Ca1 Rb1 Sb1 (space group P4/nmm, no. 129) / DFT (LDA) / enthalpy of formation -0.85 eV atom⁻¹
Al1 As1 Ga4 Sb4 (space group Imm2, no. 44) / PBEsol+SOC / enthalpy of formation -0.14 eV atom⁻¹
Ba1 Li4 P2 (space group R-3m, no. 166) / DFT (LDA) (remark: doubtful: it includes the strain energy of another functional's geometry) / enthalpy of formation -0.86 eV atom⁻¹
H4 K1 Mg1 Rb1 (space group I4mm, no. 107) / DFT (r2SCAN) / enthalpy of formation -0.34 eV atom⁻¹
Cu3 Mg2 Zn1 (space group R-3m, no. 166) / DFT (PBEsol) / enthalpy of formation -0.17 eV atom⁻¹
Se2 Te1 Y2 (space group Immm, no. 71) / rSCAN (remark: doubtful: it includes the strain energy of another functional's geometry) / enthalpy of formation -2.03 eV atom⁻¹
BeScAlSe4 (space group I-4) / DFT (LDA) / enthalpy of formation -0.98 eV atom⁻¹
Cd1 Na1 P1 (space group P-6m2, no. 187) / PET-OMat-S (machine-learned potential) / enthalpy of formation -0.25 eV atom⁻¹
CaAu2GeS4 (space group I222) / LAK (remark: doubtful: it includes the strain energy of another functional's geometry) / enthalpy of formation -0.85 eV atom⁻¹
ScCo2Ag (space group P4/mmm) / DFT (r2SCAN) / enthalpy of formation 0.04 eV atom⁻¹
Cd1 Mg1 S1 Te1 (space group Pmm2, no. 25) / DFT (r2SCAN) / enthalpy of formation -0.98 eV atom⁻¹
chalcopyrite InGaP2 / DFT (r2SCAN) / enthalpy of formation -0.44 eV atom⁻¹
Ge3 Sn1 Ta4 (space group Pm, no. 6) / hybrid DFT (HSE06) / enthalpy of formation 0.14 eV atom⁻¹
Rb2 S4 Sc1 Y1 (space group P-3m1, no. 164) / PET-MAD-S 1.6 (machine-learned potential) / enthalpy of formation -2.11 eV atom⁻¹
Br6 Rb2 Zr1 (space group I4/m, no. 87) / PET-OMat-S (machine-learned potential) / enthalpy of formation -1.79 eV atom⁻¹
Al1 Ba1 Ga2 Hg1 (space group I-4m2, no. 119) / DFT (LDA) / enthalpy of formation -0.45 eV atom⁻¹
Hg8 S6 Se1 Te1 (space group Pm, no. 6) / r2SCAN+D4 / enthalpy of formation -0.24 eV atom⁻¹
Mg2Sc6N (space group Fm-3m) / MACE-MPA-0 (machine-learned potential) / enthalpy of formation -0.44 eV atom⁻¹
Ba2 Bi1 O6 Sn1 (space group Fm-3m, no. 225) / MACE-MPA-0 (machine-learned potential) / enthalpy of formation -2.13 eV atom⁻¹
Cl1 H1 K2 S1 (space group P2_1/m, no. 11) / DFT (r2SCAN) / enthalpy of formation -1.44 eV atom⁻¹
Ag1 Al6 Sr1 (space group P4/mmm, no. 123) / DFT (r2SCAN) / enthalpy of formation -0.18 eV atom⁻¹
Lu2 S2 Te1 (space group Immm, no. 71) / DFT (LDA) (remark: doubtful: it includes the strain energy of another functional's geometry) / enthalpy of formation -1.84 eV atom⁻¹
ZnZr3 (space group Pmm2) / PET-OMat-S (machine-learned potential) / enthalpy of formation -0.03 eV atom⁻¹
Ga2 S2 Se1 (space group Imm2, no. 44) / MACE-MPA-0+D3(BJ) (machine-learned potential) / enthalpy of formation -0.71 eV atom⁻¹
Al1 O3 Sn1 (space group P-31m, no. 162) / MS-PBEl / enthalpy of formation -2.14 eV atom⁻¹
La3 Y1 (space group Pm-3m, no. 221) / DFT (LDA) / enthalpy of formation 0.01 eV atom⁻¹
In2Sb2SeSTe4 (space group P2/m) / r2SCAN+D4 (remark: doubtful: it includes the strain energy of another functional's geometry) / enthalpy of formation -0.32 eV atom⁻¹
Ag1 Sr2 (space group Pnnm, no. 58) / DFT (r2SCAN) / enthalpy of formation -0.15 eV atom⁻¹
Ge3 N8 Pb1 Si2 (space group R-3m, no. 166) / DFT (PBEsol) (remark: doubtful: two programs disagree under PBEsol) / enthalpy of formation -0.04 eV atom⁻¹
Cu1 Ru2 Ta1 (space group Fm-3m, no. 225) / DFT (r2SCAN) / enthalpy of formation -0.13 eV atom⁻¹
As3 Sb1 Si1 Sn1 Zn2 (space group P1, no. 1) / r2SCAN+SOC / enthalpy of formation -0.20 eV atom⁻¹
Ag1 Cd1 K1 Se2 (space group P2/c, no. 13) / optB88-vdW / enthalpy of formation -0.70 eV atom⁻¹